Compound & Symmetry & System & Functional & Height relative to the unrelaxed terrace [angstrom] & Minimum Bi-Mo distance [angstrom] \\
\hline
cubic Mo & Im-3m & bismuth impurity atom on the (110) facet, unreconstructed, with the step along [1-11], on the vicinal (5 4 -1) surface with terraces 11.5 Å wide, one Bi per 8.1 Å of step, with Bi as an adatom on the terrace & GGA-PBEsol & 2.16 & 2.77 \\